Calculated properties

1. RuPd₂Ni₃GeSi₂ (space group Amm2, No. 38): PET-OMat-S (machine-learned potential) transverse sound velocity v_t of the polycrystalline aggregate 2.700 km s⁻¹, θ_D from the mean sound velocity 385.4 K
2. V₂RhPt₅ (space group Pbam, No. 55), substitutional Au impurity at the Pt site (Au_Pt) (site 1 of 3), 1 out of 20: PBEsol electronic density of states near the Fermi level (within about 0.4 eV) 1.030 states/eV per atom, spin polarisation in the vicinity of the Fermi level 57.69 %, M_tot per cell 7.856 μB, highest spin moment of any atom 1.247 μB
3. Au3Ag12Cu (space group P4/mmm): GAM (remark: doubtful) electronic density of states near the Fermi level (within about 0.4 eV) 0.296 states/eV per atom
4. Au₄In₄Sn₃Sb (space group P1, No. 1), neutral Sb-on-In antisite defect (Sb_In) (next to 4 Au, 3 In and 3 Sn), 36-atom supercell, referenced to the pure elements: SevenNet-0 (machine-learned potential) defect formation enthalpy ΔH_f 0.38 eV
5. IrCuZnGa (space group I4̄m2, No. 119): vdW-DF-C09 (remark: doubtful: it includes the strain energy of another functional's geometry) E_form -0.22 eV atom⁻¹
6. Co4PtNiAl2 (space group C2/m), Zn substituting for Al, 1 in 8: HSE12 electronic density of states near the Fermi level (within about 0.4 eV) 0.223 states/eV per atom, spin polarisation in the vicinity of the Fermi level 5.97 %, M_tot per cell 33.3 μB, highest spin moment of any atom 2.222 μB
7. KBO₂ (space group R3̄c, No. 167), substitutional Si impurity at the B site (Si_B), 1 out of 12: r2SCAN M_tot per cell 1 μB, highest spin moment of any atom 0.060 μB
8. InGa₇As₈ (space group Pm, No. 6), neutral In-on-Ga antisite defect (In_Ga) (site 2 of 7), 32-atom supercell, referenced to the pure elements: LDA (remark: doubtful: it includes the strain energy of another functional's geometry) defect formation enthalpy ΔH_f 0.19 eV
9. PoBiBr (space group P3m1), sheet, 2 layers: PET-MAD-S 1.6+D3(BJ) (machine-learned potential) energy of cleavage 0.40 J m⁻²
10. Y₆Ge₂As₃Se (space group P1̄, No. 2), neutral Se-on-Ge antisite defect (Se_Ge), 36-atom supercell: PBEsol electronic density of states near the Fermi level (within about 0.4 eV) 0.288 states/eV per atom
11. (100)-oriented MgLaIrGe₂ surface (space group I4̄m2, No. 119), film thickness 12.5 Å: optB86b-vdW electron work function 3.79 eV
12. (100)-oriented TiWO₃ surface (space group C2/m, No. 12), film thickness 5.2 Å: SCAN+rVV10 (remark: doubtful: it includes the strain energy of another functional's geometry) specific surface energy 1.52 J m⁻²
13. Nb₄W₂Si₃Ge (space group Amm2, No. 38): MACE-MPA-0 (machine-learned potential) transverse sound velocity v_t of the polycrystalline aggregate 3.320 km s⁻¹, θ_D from the mean sound velocity 444.0 K
14. InGa7Te3Se5 (space group P3m1), neutral Te-on-Se antisite (site 1 of 5), 48-atom cell: N12-SX calculated largest energy gap near the Fermi level 1.038 eV, calculated HOMO-LUMO gap 1.038 eV
15. La₂Sc₄Ge₃O₂ (space group I4/mmm, No. 139): MACE-MPA-0 (machine-learned potential) E_form -1.71 eV atom⁻¹
16. CuGe₄ (space group P3₁21, No. 152): LDA calculated VBM–CBM gap 0.00 eV